Calculated properties

* Pd$_7$Sc$_3$Si$_4$ in C2/m: r²SCAN density 7.44 g cm⁻³, ΔE vs. competing phases 17 meV/atom, E$_{coh}$ 5.15 eV/atom, density of states at the Fermi energy 0.47 per eV per atom
* ordered Mg$_{0.2}$Zn$_{0.8}$O in Cm, temperature: 300: Boltzmann equation in the hybrid HSE06 orientationally averaged κ$_{ph}$ at T = 300 K from the BTE with HSE06 force constants 28.09 W/m-K, HSE06 lattice thermal conductivity along the least conductive direction at 300 K 24.78 W/m-K, lattice thermal conductivity anisotropy κ$_{max}$/κ$_{min}$ at 300 K (HSE06) 1.32, average frequency-normalised phonon broadening at 300 K at the HSE06 level 0.9 %, κ$_C$/(κ$_P$ + κ$_C$) at 300 K (phonon BTE, HSE06) 1.39 %
* O$_7$PbTi$_3$ in P2$_1$/m: r2SCANh magnetic moment per atom 0.0 μB per atom
* BaSn2P2 in P42mc, (100) surface: r²SCAN γ$_{surf}$ 0.5 J m-2
* Ag2S in Cmcm: Boltzmann equation in r2SCAN+rVV10 mean fractional phonon linewidth ⟨Γ/ω⟩ at T = 300 K from vdW-corrected r²SCAN 39.9 %
* MgS$_3$Zn$_2$ in Cmc2$_1$: G0W0 with the Wannier-Mott model (from r2SCAN) (remark: with the binding by the Wannier-Mott model) calculated G0W0+BSE optical gap 4.23 eV, lowest G₀W₀-BSE excitation energy at Q = 0 4.23 eV
* AlO$_8$RbSi$_3$ in P-1: G0W0@r2SCAN (with r2SCAN's spin-orbit coupling added) calculated direct QP gap (G₀W₀+SOC) 8.73 eV, smallest vertical gap minus band gap by single-shot GW including spin-orbit effects 0.08 eV
* Ca$_3$N$_2$ in R-3c: r²SCAN electric field gradient V$_{zz}$ at the N site 1.01 10²¹ V/m², asymmetry parameter of the electric field gradient at the nitrogen site 0.00, ¹⁴N quadrupolar coupling constant C$_Q$ 0.500 MHz
* Bi$_2$CoY$_6$ in Imm2: r2SCAN+rVV10 magnetic moment per atom 0.4 μB per atom
* CGaNbSc in P-6m2: r²SCAN modulus of rigidity 95.7 GPa, Young's modulus E 234 GPa
* Mn3Co3Ga2 in P-4m2, (112) surface: r²SCAN γ$_{surf}$ 2.0 J m-2
* B$_3$Fe$_{10}$Ga in Fm-3m: r²SCAN E$_f$ -0.1 eV/atom
* Li2CoO2F in P-3m1: r2SCAN+U average volume per atom 8 Å^3/atom
* AcGe$_2$(105) in I4$_1$/amd: r²SCAN γ$_{surf}$ 0.6 J m-2
* C15 Ni$_2$Sc: r²SCAN λ⟨ω²⟩ (r2SCAN, with any SOC correction) 112 meV², logarithmic average phonon frequency ω$_{log}$ 17.8 meV
* P$_3$Pd$_2$Sr$_3$(0001) in P-62m: r²SCAN γ$_{surf}$ 1.0 J m-2
* N$_8$Ti$_3$Y$_5$ in R-3m: r²SCAN minimum over directions of the phonon-limited resistivity ρ at 300 K (r2SCAN, with SOC correction if any) 37.89 μΩ-cm, density × phonon-limited electrical resistivity at 300 K 242.1 μΩ cm g/cm³
* GeIn$_2$Sr$_3$ in Cmcm: r2SCAN+rVV10 average volume per atom 33 Å^3/atom
* AgCl$_6$Cs$_2$In double perovskite: DD-r2SCANH with spin-orbit coupling bandgap difference (lowest direct − fundamental, DD-r2SCANH) 0.00 eV
* ordered In$_{0.75}$Al$_{0.25}$N in Cm: r2SCAN+rVV10 magnetic moment per atom 0.0 μB per atom
* CN$_2$Na$_2$ in C2/m: r²SCAN E$_f$ -0.6 eV/atom
* Ag$_3$Pb in I4/mmm: Meep, on r2SCAN wire-grid polarization extinction ratio (PER) at 193 nm 7.6 dB, wire-grid pass-axis transmission (193 nm) 21 %
* B$_2$Ir$_3$Sc in P-62m: r²SCAN average volume per atom 13 Å^3/atom
* Cu$_3$Mn$_4$O$_{12}$Sr in Im-3: r2SCAN+U+rVV10 average volume per atom 9 Å^3/atom
* Ag$_2$GePbS$_4$ in Ama2: r²SCAN average volume per atom 23 Å^3/atom
* DyO(NO3) in Aem2, (100) surface: r²SCAN γ$_{surf}$ 0.0 J m-2
* dolomite-type BaTi(BO3)2 in R-3: r2SCANh optical dielectric constant 3.62, lowest optical phonon frequency at Γ 90 cm⁻¹, maximum phonon frequency ω$_{max}$ at Γ (with NAC) 1424 cm⁻¹
* Zr2TaGe2 in P4/mbm: r²SCAN E$_f$ -0.8 eV/atom
* CuCd2GaTe4 in I-4, temperature: 300: Boltzmann equation in r2SCAN+rVV10 isotropic average of the lattice thermal conductivity tensor at 300 K (Boltzmann transport, r2SCAN meta-GGA) 4.77 W/m-K, lowest directional κ$_L$ at 300 K (r2SCAN, phonon BTE) 4.45 W/m-K, max-to-min anisotropy ratio of the phonon thermal conductivity at 300 K from r²SCAN BTE calculations 1.11, average phonon linewidth-to-frequency ratio at 300 K from the Boltzmann transport equation with r2SCAN 1.77 %, coherence fraction κ$_C$/(κ$_P$ + κ$_C$) at 300 K from r2SCAN BTE calculations 2.06 %
* S$_2$SeTb$_2$ in Immm, temperature: 300: GGA-PBEsol maximum directional κ$_{lat}$ at T = 300 K from the phonon BTE with PBEsol force constants 6.64 W/m-K, κ$_l$,avg (300 K, isotopically pure, BTE, PBEsol) 5.45 W/m-K, proportion of heat-carrying phonon scattering caused by 4-phonon interactions at 300 K (Peierls-Boltzmann equation, DFT-PBEsol) 15.9 %, phonon mean free path at 50% cumulative lattice thermal conductivity at 300 K (BTE, PBEsol) 40.8 nm, PBEsol lattice thermal conductivity κ$_a$ at T = 300 K from the Peierls–Boltzmann equation 6.64 W/m-K, BTE-calculated LTC parallel to the b axis at 300 K using the PBEsol functional 6.32 W/m-K
* ordered Hf$_{0.5}$Ti$_{0.5}$O$_2$ in P2$_1$2$_1$2, temperature: 300, mass of: Ti, mass: 148.6: Boltzmann equation in r2SCAN, with Ti's mass set to 148.6 off-diagonal share of the phonon thermal conductivity at 300 K from r2SCAN Boltzmann transport with one atomic species assigned a different mass 9.27 %, four-phonon scattering fraction for heat-carrying modes at 300 K from the Boltzmann transport equation with r2SCAN and an altered atomic mass for one element 10.0 %, mean free path Λ$_{50}$ at which the normalized cumulative κ$_{lat}$ reaches 0.5 (r²SCAN BTE, one element's mass modified, T = 300 K) 21.9 nm, r2SCAN phonon thermal conductivity in the a direction at 300 K from Boltzmann transport theory with one element's mass artificially altered 5.22 W/m-K, b-direction κ$_{ph}$ at 300 K from the Peierls–Boltzmann equation at the r²SCAN level, with one element assigned a different atomic mass 5.56 W/m-K, phonon thermal conductivity in the c direction at 300 K from the BTE with r2SCAN force constants and one element assigned a different mass 3.64 W/m-K
* NSc$_2$ in Fd-3m: r2SCAN+rVV10 B$_0$ 114 GPa